At the r²SCAN+rVV10 level, the removal of one surface atom as GaF3(g) on (10$\bar{1}$0) face of GaN, capped with one F per top-layer Ga and one H per top-layer N, after adsorbing 1.0 HF per nm² (surface unit cell of 0.99 nm²) (remark: not checked against measurements; an upper bound) shows an energy required for removal at the least strongly held site found, any ligands being taken from the surface of 4.41 eV.
According to HSE06-D3(BJ)//r²SCAN+rVV10 with a ωB97M-V cluster correction, the etch step (*Ge)(*GeH)2Ge(NH2) + H2O(g) → (*Ge)(*GeH)Ge(NH2)(OH) + *GeH2 (H2O breaking the Ge-Ge chain bond) on H-Ge(110) surface with each top Ge atom singly terminated (1.36 nm² supercell) (remark: not checked against measurements) has an adsorption energy E$_{ads}$ before reaction (negative = exothermic) of -0.34 eV and a product energy minus the sum of the isolated reactant energies of 0.93 eV.
At the level of a collision-limit estimate on PBE0-D3(BJ), the gas-phase reaction Rh(C5Me5)(cod) → Rh(cod) + C5Me5 (cod: 1,5-cyclooctadiene) (remark: not checked against measurements) shows a log10 of the upper limit to the high-pressure-limit rate constant (s⁻¹) at 200 °C of -20.4, a log10 of the upper limit to the high-pressure-limit rate constant (s⁻¹) at 300 °C of -13.2 and a log10 of the upper limit to the high-pressure-limit rate constant (s⁻¹) at 400 °C of -8.2.
According to DD-PBE0 on r²SCAN+rVV10 geometries, perovskite KNbO3 ((110) film at +2% biaxial strain, space group Cm) (remark: not checked against measurements; functionals give different space groups; one mode may be slightly unstable) has a calculated energy band gap of 3.86 eV.
According to r²SCAN+rVV10, tetragonal (P4mm) BaTiO$_{3}$(001) sandwiched between short-circuited Pt(001) electrodes (17 cation planes, terminated in BaO, fcc platinum electrodes lattice-matched to the film, ideally abrupt single domain, all top-interface outermost cations La-substituted, polarization directed away from the top interface, numbering from the interface P points away from) (remark: not checked against measurements) has a polar cation–anion off-centring along the film normal in cation layer 13 of 0.14 angstrom, a polar cation–anion off-centring along the film normal in cation layer 14 of 0.15 angstrom, a polar cation–anion off-centring along the film normal in cation layer 15 of 0.14 angstrom, a polar cation–anion off-centring along the film normal in cation layer 16 of 0.14 angstrom and a polar cation–anion off-centring along the film normal in cation layer 17 of 0.16 angstrom.
According to binary-encounter-Bethe (BEB) theory on G0W0 levels//ωB97X-D3(BJ), gaseous TiCl3(OtBu) (name: (tert-butoxo)trichlorotitanium) (remark: not checked against measurements) has a 12 eV total electron ionisation (EI) cross-section of 0.224 Å², a 15 eV total electron ionisation (EI) cross-section of 3.04 Å², a 20 eV total electron ionisation (EI) cross-section of 9.16 Å², a 30 eV total electron ionisation (EI) cross-section of 17.7 Å², a 50 eV total electron ionisation (EI) cross-section of 24.7 Å² and a 70 eV total electron ionisation (EI) cross-section of 26.2 Å².
At the r²SCAN+rVV10 + harmonic transition-state theory on rescaled rev-vdW-DF2 geometries and vibrations level, outward diffusion of N at the Ru(10-11) surface (1.5 N atoms/nm², from its most stable site 2.15 to 4.3 Å deep to that up to 2.15 Å deep) (remark: the same calculation in rev-vdW-DF2 missed its lab check) shows a log₁₀ k (T = 200 °C, k in s⁻¹) of -0.6, a log₁₀ k (T = 300 °C, k in s⁻¹) of 1.7 and a log₁₀ k (T = 400 °C, k in s⁻¹) of 3.4.
At the r²SCAN+rVV10 on rev-vdW-DF2 geometries level, an ordered monolayer of the amine C6H7N (R-NH2 → RNH2*, R = phenyl) on bare Cu(110) substrate (coverage 4.46 molecules nm⁻², 2 per surface cell) (remark: this kind of calculation missed its lab check; such changes were mostly too negative; a thicker slab binds a little more weakly) shows a ΔWF upon coating of -1.77 eV.
According to r2SCAN, a Ga atom (with a share of the trapped electrons; neighbours O at 1.86, 1.87 and 1.89 Å; nearest metal In at 2.53 Å; 1.68 Å from the defect) at an O vacancy holding one H (charge -1; as H on metal; the missing O was bonded to 2 In and 1 Ga; nearest metals Ga at 1.7 Å, In at 1.8 Å, In at 2.2 Å, Ga at 3.1 Å and Ga at 3.4 Å) in non-crystalline In–Ga–Zn oxide with [In]:[Ga]:[Zn] = 3:2:1 (remark: not checked against measurements; a learned potential made the glass; it may ionize in a larger cell; metals trap two of the electrons, and in HSE06 such forms are almost never as stable as charge +1; without the cell's charged background, about 0.2 eV higher per unit of positive charge; with the core hole its sign may differ) has an initial-state Ga 1s core-level shift (CLS) from the mean Ga binding energy in the defect-free film of -0.22 eV and a Ga 1s binding energy shift without final-state effects, relative to the same atom in the absence of the defect of -0.17 eV.
At the PBEsol level, rutile TiO$_{2}$ with 2 Ti replaced by Sc and 1 by W in a supercell of 16 formula units (space group Cm, lowest-energy configuration sampled, fully relaxed at zero pressure, a ≤ b in the parent rutile frame) (remark: not checked against measurements; the rutile cell can't hold a distortion that may lower it; functionals disagree on how polar it is; undoped rutile TiO2 comes out much too soft; includes local shifts around the defects) shows an average polar displacement of Ti along a of 0.017 angstrom, an avg. Ti polar shift ∥ b of 0.017 angstrom, a c component of the average Ti polar displacement of 0.062 angstrom and a formal-charge ionic polarization of 12.0 μC/cm².
At the DD-r²SCAN level, vanadium (V, which isn't a vacancy) on B's site in cubic BAs [F-43m] (net spin 2 μB at charge 0 and 3 μB at charge -1, in a metastable form at charge -1) shows an acceptor level (0/-) above E$_{v}$ of 1.66 eV and an acceptor level (0/-) below E$_{c}$ of 0.22 eV.
At the transition-state theory on PBEsol with r²SCAN+rVV10's prefactor level, an isolated Mg adatom on Pt(100) (remark: the same calculation in r2SCAN+rVV10 missed its lab check on barriers) shows a jump rate per path along the easiest diffusion direction at 25 °C of 0.72 s⁻¹, a jump rate per path along the easiest diffusion direction at 100 °C of 280 s⁻¹, a jump rate per path along the easiest diffusion direction at 250 °C of 250000 s⁻¹ and a jump rate per path along the easiest diffusion direction at 400 °C of 1.1e+07 s⁻¹.
According to rev-vdW-DF2, *AlHI → *AlH + *I on NiAl(100) (Al-terminated) has a length of the breaking Al-I bond in the transition state of 3.24 angstrom, a modulus of the imaginary harmonic frequency of the transition structure on a rigid slab of 30 1/cm, a net Bader charge of the adsorbate at the transition state of -1.03 e and a ΔZPE‡ (forward) of -0.01 eV.
According to r2SCAN, β-Ga2O3 (C2/m) with Ce on 1.67% of the Ga sites (6.3×10²⁰ cm⁻³) (periodic array of neutral dopants, site beside 6 O, at the undoped r2SCAN lattice, no spin-orbit coupling) (remark: the same calculation in HSE06 missed its lab check; dopant states pin the Fermi level, so the carrier count is an estimate) has a calculated doping-induced band gap change between the host-like band edges of 0.073 eV.
At the rev-vdW-DF2 level, Si$_{2}$Cl$_{6}$* → SiCl$_{2}$SiCl$_{3}$* + Cl* on the Ni-terminated (100) surface of δ-Ni$_{2}$Si (b < a < c setting) with 1.9 CH$_{2}$CHCH$_{2}$/nm² preadsorbed (1.05 nm² surface supercell) (remark: this method missed its lab check on clean surfaces' barriers; the saddle is mainly another motion than the bond's breaking; the clean surface's value is doubtful) shows a TS energy shift, covered minus clean surface, gas-referenced of 0.05 eV.
According to r²SCAN on HSE06 geometries, Cl on C's site next to vanadium (V, which isn't a vacancy) on Si's site in 4H-SiC [P63mc] (4H polytype, charge +2, spin 1, on the quasi-cubic site of C and the quasi-cubic site of Si, about C3v symmetry, nucleus: Cl with 3 Si at 2.29 Å and 1 V at 2.35 Å, part of the defect, 2.35 Å from the atom with the most spin) has a ³⁵Cl quadrupole coupling constant of 5.51 MHz and a Voronoi spin population of the atom of 0.044 electrons.
At the r²SCAN+rVV10 level, the etch step Cl2(g) → Cl (held as an anion, near the surface but with no covalent bond to it) + Cl (on its neighbour Si and a further Ge), with the surface's Si-Ge parted (the first reaction of Cl2 near the Si-Si back bond of (*Ge)(*Si)SiCl2; once the site has reacted with 1 Cl2) on Si$_{0.5}$Ge$_{0.5}$(100)-(2×1), with one Cl on each dimer atom (surface unit cell of 1.22 nm²) (remark: includes the strain of a crowded layer; one random arrangement of the alloy) shows a change in zero-point energy from the adsorbed state to the transition state of -0.02 eV, a ΔZPE‡ (separated reactants → TS) of 0.00 eV, a zero-point correction to the adsorption energy before reaction of 0.01 eV and a ΔE$_{ZPE}$ for the reaction, from isolated reactants to product of 0.02 eV.
At the RPBE//rev-vdW-DF2 level, the reaction Si2H6* + F* → SiH3SiH2* + HF* on Si-terminated IrSi(011) (axes b < a < c) precovered with 5.1 F per nm² (1.57 nm² cell) (remark: a bond is so stretched that an adsorbate may be little more than its pieces; the barrier may be too high, as the path starts above the reactants' lowest state; the saddle has no imaginary mode on a rigid slab; DFT didn't follow the whole path) shows an E$_{a}$,rev (from separately adsorbed products) of 2.20 eV.
At the HISS level, a Tc substitutional in carbon [No. 227] (net magnetization 1 μB (q = 0), 0 μB (q = -1)) (remark: this method missed its lab check) shows an acceptor level (0/-) above E$_{v}$ of 3.45 eV and an acceptor level (0/-) below E$_{c}$ of 2.57 eV.
According to LAK on r²SCAN geometries, an O atom (bonded to 2 In and 2 Ga; 3.06 Å from the defect) at an O vacancy (charge +2; the missing O was bonded to 2 Ga; nearest metals Ga at 2.2 Å, Ga at 2.7 Å, Ga at 2.9 Å, In at 3.4 Å and In at 3.5 Å) in a-In-Ga-O (cation ratio In:Ga = 1:2) (remark: such values missed their lab check; a learned potential made the glass) has an electric quadrupole coupling constant C_Q of the O-17 nucleus of 2.80 MHz.
At the HSE06 level, a defect pair of a substitutional C impurity at the N site and a substitutional C impurity at the N site in w-aluminum nitride (charge +3, spin 1/2, about Cs symmetry, nucleus: Al with 3 N at 1.81 to 2.19 Å, 2 C at 1.93 to 2.24 Å and 2 Al at 2.61 Å, 2.24 Å from the atom with the most spin) (remark: the sign means little, as η is near 1) shows a ²⁷Al C$_{Q}$ of -20.0 MHz and an EFG asymmetry (V$_{xx}$ − V$_{yy}$)/V$_{zz}$ of 0.98.
According to RPBE//r²SCAN+rVV10, the reaction O(g) → O(surface) on clean Au(111) surface after uptake of 6.9 O atoms/nm² (surface unit cell of 0.87 nm²) (remark: r2SCAN+rVV10 missed its lab check; a rebuilt layer, which a real surface needn't reach) has an average ΔE of reaction over the coverage range from zero to the present coverage of -2.64 eV.
At the transition-state theory on r²SCAN+rVV10 level, the reaction O-H* + O-AlMeCl* → (O)2AlCl* + CH4 (later ligand exchange; following O-H* + AlMe2Cl → O-AlMeCl* + CH4; the grafted Al is bonded to one O and one OH of the surface) on hydroxylated hexagonal La$_{2}$O$_{3}$(0001) at a coverage of 10.0 OH per nm² (surface cell area 1.20 nm²) (remark: this method missed its lab check on barriers) shows a log₁₀ of the first-order rate constant for barrier crossing at 100 °C, in s⁻¹ of -10.8, a log₁₀ of the first-order rate constant for barrier crossing at 200 °C, in s⁻¹ of -5.8, a log₁₀ of the first-order rate constant for barrier crossing at 300 °C, in s⁻¹ of -2.5 and a log₁₀ of the first-order rate constant for barrier crossing at 400 °C, in s⁻¹ of -0.2.
According to HSE06 ΔSCF, a C atom (bonded to 4 Si at 1.84 to 1.89 Å; 1.9 Å from the defect's centre; 0.3 Å into the 4H-SiC from the interface) at a Si dangling bond (backed by three C) (charge 0; spin moment 1 μB; 0.3 Å into the 4H-SiC from the interface) in a stack of SiO2 on 4H-SiC(1-100) (remark: atoms' shifts narrowly missed their lab check; one small model of the interface; the mean of any spin-split line) has a C 1s BE shift vs. the same atom without the defect of 0.01 eV.
According to rev-vdW-DF2 on r²SCAN+rVV10 geometries, an isolated N atom on free-standing graphene containing a 21.8° tilt GB composed of five- and seven-membered rings (remark: barely checked against measurements) has an energy released on binding the free atom at its most stable site of 2.60 eV, an E(adsorbed) − E(sheet) − ½E(N$_{2}$), deepest site of 2.51 eV and an energy of the deepest site relative to adsorption on the pristine sheet of -1.82 eV.
At the HSE06 level, an O vacancy with added NH near the interface of amorphous SiO$_{2}$ on β-Ga$_{2}$O$_{3}$($\bar{2}$01) (β-Ga$_{2}$O$_{3}$, d = 1.0 Å from interface 1) (remark: one site in one model; the passivant doesn't stay bonded at the defect; this method missed its lab check) shows an isotropic HFCC (14N) of the atom with the largest spin population, charge state +5 of 42.1 MHz.
At the harmonic transition-state theory on RPBE//rev-vdW-DF2 level, the reaction Ti(N(CH3)2)3(Cp)* → Ti(cyclo[CCHCHCHCH])(N(CH3)2)3* + H* on Si-terminated C54-TiSi2(111) precovered with 4.4 I per nm² (1.82 nm² surface supercell) (remark: the layer rearranges into a higher form than its reference, and a lower one may exist; may be too fast, as any rise to the separated fragments isn't counted) shows a base-10 logarithm of the reaction probability per incident gas molecule at 300 °C, if not blocked by the layer of -38.9.
According to RPBE on rescaled rev-vdW-DF2 geometries, inward diffusion of F at the Sc-terminated ScSi(010) surface (axes c < a < b, the most weakly bound atom of an adsorbed layer of 5.2 F atoms/nm² (3 per cell), with the others left on the surface, from its most stable site up to 2.15 Å deep to that 2.15 to 4.3 Å deep) (remark: not checked against measurements; not the effective barrier, as the route passes a lower minimum that would trap the atom) has an energy of the saddle point relative to the starting site, without zero-point energy of 0.13 eV.
According to RPBE//r²SCAN+rVV10, the reaction O-AlMe(OiPr)* + H2 → O-AlH(OiPr)* + CH4 (co-reactant's ligand exchange; following O-H* + AlMe2(OiPr) → O-AlMe(OiPr)* + CH4; the grafted Al is bonded to one O and one OH of the surface) on α-cristobalite SiO$_{2}$(101) with a single-silanol surface concentration of 4.9 × 10¹⁴ cm⁻² (1.63 nm² surface cell) (remark: r2SCAN+rVV10 missed its lab check on barriers) has an intrinsic activation energy (adsorbed state to transition state) of 2.01 eV, a barrier height measured from the separated reactants of 2.06 eV, a transition-state energy relative to the adsorbed products of 2.26 eV and an effective activation barrier E$_{eff}$ (maximum height of any state above any preceding state, desorption included) of 2.06 eV.
At the DD-r²SCAN level, a vacancy of O next to a vacancy of Si in Si2N2O [Cmc21] (in its lowest form at each charge) (remark: not checked against measurements) shows a V$_{rel}$ (q = -1, E$_{F}$ = VBM) of 6.5 Å³ and a ΔV$_{rel}$ (q = -1, E$_{F}$ = E$_{C}$) of -3.6 Å³.
At the HSE06 level, interstitial hydrogen near the interface between HfSiO$_{4}$ and Si(001) (lower Si(001)/HfSiO$_{4}$ interface 2, 7.9 Å into the Si, charge +1 bonded to 2 Si, charge -1 bonded to 1 Si) (remark: one site in one model; a metastable level; this method missed its lab check) shows a vertical charge transition level above the Si VBM (charge +1 → 0) of 0.92 eV, a reorganisation energy released in charge state 0 after vertical charge transition from +1 of 0.09 eV, a vertical charge transition level above the Si VBM (charge 0 → +1) of 0.76 eV, a reorganisation energy released in charge state +1 after vertical charge transition from 0 of 0.08 eV and a mass-weighted atomic displacement on charge capture or emission, ΔQ (+1/0) of 1.4 amu^½ Å.
According to one-shot HSE06 on r²SCAN+rVV10 orbitals and geometries, a slab model of the monoclinic ZrO$_{2}$ (001) surface (P21/c, free-standing, 6 cation layers) (2×1 lateral cell (54 Å²), no adsorbates, 1 substitutional Ce at Zr sites, dopants in cation layer 1 from the surface) (remark: not checked against measurements) has a solution energy per cerium atom from fluorite CeO$_{2}$, releasing monoclinic ZrO$_{2}$ of -0.366 eV per Ce.